Simulation summary

When the reaction AlH3(N(CH3)3)* → AlH3* + N(CH3)3* on Al/Sc-terminated Al3Sc(111) precovered with 2.5 Me-amd per nm² (2.03 nm² cell, Me-amd: N,N'-dimethylacetamidinate) is calculated with rev-vdW-DF2 (remark: this method missed its lab check on clean surfaces' barriers; the layer rearranges into a higher form than its reference, and a lower one may exist; only an estimate, as no saddle converged; the clean surface's cell may differ in width), the difference in gas-referenced transition-state energy between the covered and clean surfaces (covered − clean) is 0.29 eV.
When the reaction Ga(en)* + 3 F* → Ga vacancy + GaF3(en)(g) (en = ethylenediamine) at a top Ga atom (originally bonded to 3 F and 2 O) on fluorinated β-Ga2O3 (010) surface with an F coverage of 11.6 nm⁻² (1.37 nm^2 surface supercell) is calculated with rev-vdW-DF2//r2SCAN+rVV10 (remark: not checked against measurements; the surface is metastable, as it has a lower form), the E_des of the etch product is 5.14 eV.
We ran PBEsol on the band of the antisymmetric Al-F stretch of F bonded to two Al (mixed with the Al-F stretch of F bonded to two Al; the higher in wavenumber of 2 such; 2 modes per cell) on fluorinated α-Al2O3(0001), with 15.3 bridging F per nm² (supercell cross-section 1.4 nm²) and found that its mean internuclear distance r of the bonds taking part in the stretch is 1.823 Å.
When perovskite BaZrO3 with 1 Ga for Zr and 1 Ta for Zr in 8 formula units (lowest arrangement found, stress-free, space group P4/m, pseudocubic axes a ≤ b ≤ c, single domain at 0 K and fixed strain) is calculated with r2SCAN+rVV10 with PBEsol's Born charges and ε∞ (remark: not checked against measurements; its symmetry isn't settled), the ε_r along a between E = −1 and +1 MV/cm is 48.7, the a-axis polarisation induced by a field of 1 MV/cm is 4.23 μC/cm² and the energy storage density at 1 MV/cm along the a axis is 2.11 J/cm³.
We ran LAK on r2SCAN geometries on a Ga atom (bonded to 4 O; 3.20 Å from the defect) at an O vacancy with one H 2.2 Å away (charge -1; as H on metal; the missing O was bonded to 1 In and 3 Zn; the metals nearest to the vacant site are Zn at 1.5 Å, In at 1.9 Å, Zn at 2.4 Å, Zn at 2.5 Å and Zn at 3.7 Å) in amorphous indium gallium zinc oxide with an atomic ratio of In:Ga:Zn = 2:1:2 (remark: such values missed their lab check; a learned potential made the glass; metals trap two of the electrons, and in HSE06 such forms are almost never as stable as charge +1; the sign means little, as η is near 1) and found that its ⁷¹Ga QCC (C_Q) is 18.4 MHz.
We ran binary-encounter-Bethe (BEB) theory on G0W0 levels//ωB97X-D3(BJ) on gaseous PH2F (name: fluorophosphine) (remark: not checked against measurements) and found that its Maxwellian-averaged ionization rate coefficient at an electron temperature of 2 eV is 9.3e-17 m³/s, its Maxwellian-averaged ionization rate coefficient at an electron temperature of 3 eV is 8.3e-16 m³/s, its Maxwellian-averaged ionization rate coefficient at an electron temperature of 5 eV is 5.8e-15 m³/s and its Maxwellian-averaged ionization rate coefficient at an electron temperature of 10 eV is 3.2e-14 m³/s.
We ran r2SCAN on HSE06 geometries on Al on Ti's site next to F on O's site in rutile TiO2 [P42/mnm] (charge -1, spin 1/2, about C1 symmetry) and found that its N↑ − N↓ summed over all Al atoms is 0.00 electrons, its N↑ − N↓ summed over all F atoms is 0.00 electrons, its N↑ − N↓ summed over all O atoms is 0.01 electrons and its N↑ − N↓ summed over all Ti atoms is 0.99 electrons.
We ran r2SCAN+rVV10 on a C atom (in CH3; bonded to 3 H, and to 2 Rh of the surface) of the adsorbed product of the step OMe* → O* + CH3* (earlier: OMe is adsorbed alone) on clean Rh(111) (adsorption density 1.01 nm⁻²) (remark: the product may have lower forms) and found that its shortest C–H bond length is 1.09 Å, its longest C–H bond length is 1.14 Å, its shortest C(adsorbate)–Rh(surface) bond length is 2.10 Å, its maximum C–Rh bond distance to the substrate is 2.36 Å and its height above the topmost non-hydrogen atom of the adsorbate-free surface is 1.9 Å.
We ran r2SCAN+rVV10 on the band of the antisymmetric deformation of CH3 bonded to N (12 modes per cell) at the reacting site after the step O-H* + HfCp(NMe2)3 → O-Hf(NMe2)3* + CpH on Q³ α-cristobalite SiO2(101) surface (4.9 SiOH nm⁻²) (supercell cross-section 1.6 nm²) (remark: such values missed their lab check in r2SCAN+rVV10; the product may have lower forms) and found that its lowest harmonic frequency in the band is 1457 cm-1, its upper end of the band's harmonic frequency range is 1509 cm-1, its harmonic frequency (E ⊥ surface) is 1485 cm-1 and its harmonic IR band position for light polarized parallel to the surface is 1478 cm-1.
When 4H-SiC (P63mc) with Pb on 6.25% of the Si sites (3.0×10²¹ cm⁻³) (periodic array of neutral dopants, site beside 4 C (hexagonal), at the undoped r2SCAN lattice, site symmetry 3m, no spin-orbit coupling) is calculated with r²SCAN (remark: not checked against measurements; another form is close in energy, and other methods may prefer it), the doping shift of the fourth-lowest component of the split conduction band edge is 0.510 eV and the weight in the spectral function of the fourth-lowest split conduction-band-edge level is 10 %.
We ran TASK on an O vacancy near the a-SiO2/monolayer-MoS2 interface (d = 6.1 Å from interface 1 into a-SiO2, local coordination 2 × Si) (remark: one site in one model; the same calculation in HSE06 missed its lab check) and found that its (+2/0) charge transition level above the VBM of monolayer MoS2 is 0.21 eV.
When gaseous WO2S (name: dioxosulfidotungsten) is calculated with binary-encounter-Bethe (BEB) theory on G0W0 levels//ωB97X-D3(BJ) (remark: not checked against measurements), the total electron impact ionisation cross-section at 70 eV is 11.7 Å², the total electron impact ionisation cross-section at 100 eV is 11.5 Å², the total electron impact ionisation cross-section at 200 eV is 9.28 Å², the total electron impact ionisation cross-section at 500 eV is 5.56 Å² and the total electron impact ionisation cross-section at 1000 eV is 3.40 Å².
When gaseous MgCp(tBu) (name: (tert-butyl)(cyclopentadienyl)magnesium) is calculated with ωB97X-D3(BJ), the ZPE is 5.575 eV.
When a 5-atom Bi cluster on bare TaC(100) (lowest form found, unreacted with the surface) is calculated with r2SCAN+rVV10 (remark: this method missed its lab check), the E_b = [n E_adatom/slab − E_cluster/slab − (n − 1) E_slab]/n is -0.18 eV, the E_(N−1) + E_1 − E_N (adsorbed clusters and isolated adatom) is -0.10 eV, the E_b/n relative to isolated gas-phase atoms (positive = bound) is 2.74 eV and the dissociation energy into adsorbed 3-atom and 2-atom clusters is 0.12 eV.
When InGaZnO4 (amorphous, initially bare) after 2-for-1 substitution of F for O at 3.4 O sites per square nanometer (1.16 nm^2 surface supercell) is calculated with r2SCAN+rVV10 (remark: a rebuilt layer, which a real surface needn't reach; from a provisional projection; one patch of a glass that a learned potential made), the bond-averaged F-Zn ICOHP for added F atoms with Zn coordination number 2 is -1.69 eV and the ICOBI_avg (F–Zn) for added F with 2 F–Zn bonds is 0.19.
We ran ωB97X-D3(BJ) on gaseous WCl5(NEt2)⁺ (doublet, cation of: pentachloro(diethylamido)tungsten) (remark: the ion is at best metastable) and found that its highest chlorine atomic spin population (Hirshfeld) is 0.04 and its Hirshfeld spin population of the diethylamido group is 0.93.
We ran r²SCAN on β-Ga2O3 (C2/m) with Se on 4.17% of the Ga sites (1.6×10²¹ cm⁻³) (periodic array of neutral dopants, site beside 4 O, at the undoped r2SCAN lattice, site symmetry m, no spin-orbit coupling) (remark: not checked against measurements; another form is close in energy, and other methods may prefer it) and found that its conduction band velocity renormalization v/v_undoped at the nominal Fermi level for one electron per dopant (corrected for Brillouin-zone folding) is 0.78, its spectral weight of the unfolded conduction band at the hypothetical E_F for n = N_dopant is 60 %, its Se-derived fraction of the conduction band (CB) at the nominal Fermi level for one electron per impurity is 14 % and its host CB weight on the substitution site before doping (at E_F for one electron per dopant) is 2.0 %.
We ran r2SCAN+rVV10 on an isolated slab with 5 metal-atom layers built from bulk P42/nmc HfO2 in the (101) orientation (orientation given for a 3.6 × 3.6 × 5.2 Å bulk cell, top and bottom each with 2 × (O exchanged for 2 F) per 45 Å²) (remark: not checked against measurements; the bare film is only metastable; it may have no barrier to the lower form; only metastable) and found that its substitution energy per O replaced with 2 F, relative to the clean slab, with HF as reactant and H2O as by-product (negative if exothermic) is -2.290 eV and its shift in bulk-based ionization potential from the bare-slab value (averaged over both surfaces) is 1.53 eV.
We ran harmonic transition-state theory on optB88-vdW//rev-vdW-DF2 on the reaction AlCpCl2* → AlCl2* + (Cp)* on Al-terminated NiAl(100) (remark: the same calculation in rev-vdW-DF2 missed its lab check on barriers; an adsorbate's ring lies on the surface, and has nearly left its metal) and found that its 200 °C forward rate constant, log10(k/s⁻¹) is 11.5, its 300 °C forward rate constant, log10(k/s⁻¹) is 11.9 and its 400 °C forward rate constant, log10(k/s⁻¹) is 12.1.
We ran rev-vdW-DF2 on the reaction Ru(EtCp)(dmpd)* → Ru(CH3C(CH2)CHC(CH2)CH2)(EtCp)* + H* on Ru(10-15) precovered with 5.9 O per nm² (1.69 nm² cell, dmpd: 2,4-dimethylpentadienyl) (remark: the layer rearranges into a higher form than its reference, and a lower one may exist; the search may have missed a lower arrangement of the layer) and found that its stretched C-H bond length in the TS geometry (bond breaking) is 1.71 Å, its ν_imag of the transition state (magnitude, slab frozen) is 537 cm-1, its Q_ads^TS (Bader, net) is 0.25 e and its ZPE(TS) − ZPE(reactant state) is -0.12 eV.
We ran r²SCAN on interstitial Ge at the perfect 60° dislocation in Si [Fd-3m] (Burgers vector 1/2⟨110⟩, line along ⟨110⟩, glide plane (111), core structure: glide set, with a 5/7 ring and its core atoms paired along the line, one defect per 15.4 Å of line) (remark: this method missed its lab check) and found that its segregation energy to the dislocation with E_F at VBM + 0.21 eV, sign chosen so that positive means attraction is 2.10 eV and its segregation energy to the dislocation with E_F at VBM + 0.34 eV, sign chosen so that positive means attraction is 2.36 eV.
We ran HSE06 on r2SCAN+rVV10 geometries on antipolar orthorhombic (Pbca) HfO2 with Y on 6.25% of the cation sites and compensating vacancies on 1.56% of the O sites (clamped to the polar phase's (001) plane at 0% biaxial strain, in its own lowest orientation, one quasi-random Hf30Y2O63 cell) (remark: not checked against measurements) and found that its ΔE relative to the polar Pca2_1 film is -10.2 meV per formula unit.
When HCO adsorbed on the Mo(321) surface precovered with 1.2 × 10^14 C6H6/cm² (cell cross-section 1.67 nm^2) is calculated with optB88-vdW//rev-vdW-DF2 (remark: the same calculation in rev-vdW-DF2 missed its lab check on clean surfaces), the formation energy E_f with respect to gaseous CH4, H2O and H2 is 0.15 eV.
We ran HSE06 on a C atom (bonded to 4 Si at 1.86 to 1.89 Å; 2.2 Å from the defect's centre; 6.8 Å into the 4H-SiC from the interface) at interstitial H (charge -1; 6.8 Å into the 4H-SiC from the interface) in a stack of SiO2/4H-SiC(11-20) structure after nitridation (remark: one small model of the interface) and found that its ground-state IAO charge of C is -1.08 e.
We ran DLPNO-CCSD(T)/CBS//B3LYP-D4 plus ωB97M-V/SMD solvation on Si(OSiH3)F2–OSiH3 + H3O⁺(aq) (Si–O acid hydrolysis, SiO2 cluster model) (no extra explicit H2O, [etchant] = 1 M, associative mechanism) (remark: this method missed its lab check; a structure keeps a stray imaginary mode; with so few waters the separated reactants lie too high, so the etchant seems too reactive) and found that its Gibbs free energy of the reactant complex relative to the separated reactants at 25 °C is 33.2 kJ/mol.
We ran binary-encounter-Bethe (BEB) theory on Hartree-Fock orbitals with an ωB97M-V threshold on gaseous GeCl2(NMe2)2 (name: dichlorobis(dimethylamino)germane) (remark: this method missed its lab check) and found that its maximum total electron ionization cross section σ_max is 23.7 Å².
When the Mn_Ir-H_i pair in Ir [Fm-3m] (supercell with 108 lattice sites) is calculated with r²SCAN (remark: not checked against measurements; only an order of magnitude, with no vibrational entropy), the log₁₀ K_pair at 100 °C (dilute-limit equilibrium ratio of pair concentration to the product of isolated-solute concentrations, all per host atom) is 3.1 and the log₁₀ K_pair at 400 °C (dilute-limit equilibrium ratio of pair concentration to the product of isolated-solute concentrations, all per host atom) is 2.3.
We ran RPBE//r2SCAN+rVV10 on the reaction SiH3(g) + Cl* → SiH3Cl(g) (abstraction by a radical) at a surface Sn atom next to Ge on Cl-covered Ge(001)-2×1 (2.56 nm² cell) (remark: r2SCAN+rVV10 missed its lab check on barriers; no saddle was found) and found that its ΔE‡_overall, largest rise from any state to a subsequent one, desorption step included is 0.00 eV.
When Ag migration by the vacancy mechanism in IrAl [Pm-3m] (on Ir's site, paired with a vacancy of Ir) is calculated with optB86b-vdW on r2SCAN geometries (remark: the same calculation in r2SCAN missed its lab check; an upper bound), the activation energy for diffusion with a frozen-in vacancy concentration is 4.36 eV.
We ran r2SCAN+rVV10 on a lone Co adatom on the Ag-alloyed Al(111) surface, with Ag in 25% of top-layer sites (remark: a lower site may have been missed; functionals disagree on its spin; the added element's arrangement is assumed) and found that its d_TS(ad–Al), shortest, lowest-barrier hop is 2.36 Å, its height above the topmost atom of the clean surface at the saddle point of the lowest-barrier hop is 1.64 Å and its abs(m_s) of the adatom from Hirshfeld partitioning, saddle point of the lowest-barrier hop is 2.03 Bohr magnetons.
When the recoil ejection of TiO4 from the surface of bare TiN(100) + 8.4 O/nm² (outward normal recoil on the TiO4 moiety as a whole, bridging ligands shared with neighbours included, surface coordination 1 Ti-N/4 O-Ti, Ti 0.25 Å down from the highest atom, 0.71 nm² surface cell, 0 K) is calculated with PBEsol on r2SCAN geometries (remark: not checked against measurements), the unrelaxed removal energy of neutral TiO4 (all atoms fixed) is 22.30 eV.
When the palladium interstitial (Pd_{i}) in rhombohedral MoS2 is calculated with G₀W₀@r2SCAN + r2SCAN+rVV10 relaxation energies (remark: not converged with the cell's size; a lower state may be missing; less sure for a partly filled d or f shell; a charge may not be stable; not checked against measurements), the charge-state transition level (0/1+) referenced to the VBM is -0.10 eV.